amorphous SiO2 with 4.1 OH per nm², reaction O-[C4H12NSi]* + WCl5 → O-WCl4* + [C4H12NSi]Cl at a full inhibitor layer of bis(dimethylamino)dimethylsilane (bound by SiMe2(NMe2)2 + H* → SiC4H12N* + C2H7N; 2.1 per nm²), less one molecule per cell,, 1.45 nm² cell, gas at 10 Pa / transition-state theory on r2SCAN+rVV10 (remark: not checked against measurements; one patch of a glass that a learned potential made; the reference layer relaxed to a lower form; the slab has a lower form; with estimated vibrations) / log10 of the forward prefactor in s⁻¹ at 400 °C, with the adsorbed state as the initial state: 13.2 / log10 of the surface reaction rate constant relative to the adsorbed state, k in s⁻¹, T = 400 °C: -3.9